Simulation summary

DD-r2SCANH gives B_i^{0} in TiRuO3 (space group R-3) (supercell of 40 atoms) a calculated widest gap in the density of states around EF of 0.860 eV, a calculated energy separation between the highest filled and lowest empty states of 0.860 eV, a total magnetization of the cell of 1 μ_B and a maximum atom-resolved spin moment of 0.531 μ_B.
HSE gives a sheet of SnZnSSe (remark: doubtful) a CBM depth below vacuum of 3.66 eV.
r²SCAN predicts that the (11-20) surface of LiAuH2 (space group R-3m) (14.1 Å film) (remark: doubtful: the k-points may have missed a band edge, or a crossing of bands) has a CBM depth below vacuum of 3.75 eV.
r²SCAN gives the (10-10) face of ZrCoZn (space group P-62m) (11.7 Å thick) an average nearest-neighbor distance of 2.497 Å, a film thickness t from the outermost nuclear positions of 10.18 Å and a shortest interatomic contact of 2.416 Å.
r²SCAN gives α-MoB2 an a of 3.020 Å, a unit cell dimension c of 3.327 Å, a calculated density of 7.431 g/cm3, an average nearest-neighbor distance of 1.966 Å and a shortest interatomic contact of 1.744 Å. In the lab, it shows a = 3.05, c = 3.113 Å (AlB2 type, high-temperature form) and a density of 7.8 g/cm³ (hexagonal).
HISS gives V_O^{0} (next to 3 Pd) in a sheet of Pd2GeO6 (supercell of 27 atoms) a calculated widest gap in the density of states around EF of 1.819 eV and a calculated energy separation between the highest filled and lowest empty states of 1.819 eV.
SCAN+rVV10 predicts that S_O (site 2 of 2) in a sheet of ScOI (1 out of 8) (remark: doubtful) has a CBM depth below vacuum of 3.87 eV.
r²SCAN predicts that the (111) face of Cs2WBr6 (space group Fm-3m) (18.3 Å thick) has a calculated bandgap energy of 0.00 eV.
PBEsol+DMFT predicts that CaIrNiP2 (space group I-4m2) has a maximum long-time d-shell magnetic moment in the paramagnetic phase of 0.111 μ_B and a largest instantaneous d-shell moment m_inst of 0.971 μ_B.
GGA-PBEsol predicts that a (100) film of Y3Sc7 (roughly 8 Å in thickness, a {110} face of the cubic parent, outermost scandium substituted with titanium) has a density of states N(E) averaged over approximately EF ± 0.2 eV of 1.848 states/eV per atom, a near-EF spin polarization of -1.26 % and a maximum atom-resolved spin moment of 0.975 μ_B.
HSE gives the (100) surface of Fe3Pt4Ni2 (space group C2/m) (3.9 Å film) a calculated bandgap energy of 0.00 eV.
r2SCAN+D3(BJ) predicts that a sheet of GaBNP (space group C2/m) (5 layers thick) has an average nearest-neighbor distance of 1.651 Å, a thickness between the outermost atoms of 27.51 Å and an avg. interlayer spacing of 6.045 Å.
SCAN predicts that Au_Cr^{0} in AuInCr4S8 (space group F-43m) (supercell of 28 atoms) has a total magnetization of the cell of 19.05 μ_B and a maximum atom-resolved spin moment of 2.989 μ_B.
r²SCAN gives the (11-20) face of HgZn4S2Te3 (space group R3m) (4.1 Å thick) an average nearest-neighbor distance of 2.406 Å, a film thickness t from the outermost nuclear positions of 3.159 Å and a shortest interatomic contact of 2.253 Å.
HSE gives the (11-20) face of In2Al2PAs3 (space group P3m1) (6.2 Å thick) a valence band maximum below the vacuum level of 5.79 eV.
r²SCAN predicts that the (100) face of MnFe3Ni (space group I4mm) (9.7 Å thick) has a γ_surf of 2.17 J m-2.
r2SCAN+rVV10 gives Ni_Cu (next to 4 Cu, 2 Ge and 6 Zn) in Cu6Zn5Ge (space group P2/m) (1 out of 12) a density of states N(E) averaged over approximately EF ± 0.4 eV of 0.236 states/eV per atom.
GGA-PBEsol gives a (010) film of Mg2BN2Br (about 10 Å thick, with Ga for the outermost B) a valence band maximum below the vacuum level of 5.04 eV.
HSE gives V_P^{0} (7-fold site) in SrMg5P4 (space group P-3m1) (supercell of 40 atoms) (remark: doubtful: the k-mesh, or the interpolation on it, may be too coarse) a calculated widest gap in the density of states around EF of 0.952 eV, a calculated energy separation between the highest filled and lowest empty states of 0.000 eV, a total magnetization of the cell of 0.500 μ_B and a maximum atom-resolved spin moment of 0.017 μ_B.
B1WC gives MgSnC2O6 (space group R-3) a calculated widest gap in the density of states around EF of 4.929 eV and a calculated energy separation between the highest filled and lowest empty states of 4.929 eV.
r²SCAN gives the (001) face of Ca3FeN3 (space group Cmcm) (5.0 Å thick) a net magnetic moment μ of 0.43 μ_B/atom.
HISS predicts that V_Au^{0} (site 3 of 6) in SrAu10Zn2 (space group P-1) (supercell of 26 atoms) has a density of states N(E) averaged over approximately EF ± 0.4 eV of 0.247 states/eV per atom.
HSE gives V_Sb^{0} in Au3InSbBi (space group P2_1/m) (supercell of 24 atoms) a density of states N(E) averaged over approximately EF ± 0.4 eV of 0.362 states/eV per atom.
GGA-PBEsol gives the (100) surface of CoNbGe2 (space group P4/nmm) (5.5 Å film) an E_vac − EF of 4.60 eV.
LDA gives P_As (site 3 of 5) in In4Al4As5Sb3 (space group Cm) (1 out of 10) a calculated energy separation between the highest filled and lowest empty states of 0.024 eV.
PET-MAD-S 1.6+D3(BJ) (machine-learned potential) gives the (100) surface of SrBe2P2 (space group I4/mmm) (9.1 Å film) a γ_surf of 1.41 J m-2.
HSE predicts that Nb_Ni^{0} (site 3 of 3) in NbNi7 (space group P-6m2) (24-atom cell, Nb-rich growth conditions) (remark: doubtful: it includes the strain energy of another functional's geometry) has a defect formation energy of 0.04 eV.
r²SCAN predicts that V_Sr^{0} (4-fold site) in Sr4ZnIn (space group P4/mmm) (supercell of 24 atoms) has an avg. 1NN radial relaxation around the defect (+ outward, − inward) of -0.543 Å and a largest displacement of a host atom of 0.559 Å.
r²SCAN predicts that Zr_Hf (site 2 of 2) in Hf3TaRu4 (space group P4/mmm) (1 out of 12) has an a of 3.212 Å, a unit cell dimension c of 12.85 Å, a mean dopant-site bond length (CN = 8) of 2.806 Å and a relative variation of the volume per atom of 0.171 %.
HSE predicts that Bi_Sn in BeAg2SnS4 (space group I-42m) (1 out of 4) has a calculated widest gap in the density of states around EF of 0.322 eV and a calculated energy separation between the highest filled and lowest empty states of 0.000 eV.
MACE-MPA-0 (machine-learned potential) gives WAu (space group Pm-3m) a V/N of 16.9 Å^3/atom.
HISS predicts that Mg2Pd3Cu3 (space group Pmmm) has a density of states N(E) averaged over approximately EF ± 0.4 eV of 0.171 states/eV per atom.